At the optB88-vdW//rev-vdW-DF2 level, the reaction Ir(MeCp)(cod)* → Ir(cyclo[C(CH2)CHCHCHCH])(cod)* + H* on Ir(111) precovered with 5.6 NH per nm² (1.61 nm² cell, cod: 1,5-cyclooctadiene) (remark: the same calculation in rev-vdW-DF2 missed its lab check on clean surfaces' barriers; the layer has a lower arrangement that the search missed; the barrier may be too high, as the path starts above the reactants' lowest state; the search may have missed a lower arrangement of the layer; it binds differently on the clean surface) shows a ΔETS relative to the clean surface (gas-phase reference for both) of 0.76 eV.
At the optB88-vdW//rev-vdW-DF2 level, the reaction MoHCp(CO)3* → MoH(CO)3* + (Cp)* on Mo(110) precovered with 9.1 CO per nm² (supercell area of 1.75 nm²) (remark: the same calculation in rev-vdW-DF2 missed its lab check on clean surfaces' barriers; only an estimate, as no saddle converged; the clean surface's value is doubtful) shows a ΔETS relative to the clean surface (gas-phase reference for both) of 3.98 eV.
According to r2SCAN+rVV10//rev-vdW-DF2, CH3CH2OH* → CH2CH2OH* + H* on Cp-precovered Ru(0001) (1.9 Cp/nm²) (supercell area of 1.59 nm²) (remark: the same calculation in rev-vdW-DF2 missed its lab check on clean surfaces' barriers; the clean surface's cell may differ in width) has a ΔETS relative to the clean surface (gas-phase reference for both) of 0.31 eV.
According to RPBE//rev-vdW-DF2, HCOOH(ads) → CHOH(ads) + O(ads) on Rh(111) at a F precoverage of 9.9 nm⁻² (supercell area of 1.01 nm²) (remark: the barrier may be too high, as the path starts above the reactants' lowest state; only an estimate, as no saddle converged; the clean surface's value is doubtful) has a ΔETS relative to the clean surface (gas-phase reference for both) of 1.29 eV.